Computed values

Calculations on TiN in Fm-3m, no. 225 (tensile axis ∥ [111], all other σij = 0) with r²SCAN yield a ρv² of the slowest elastic wave at 15% elongation of 57.7 GPa.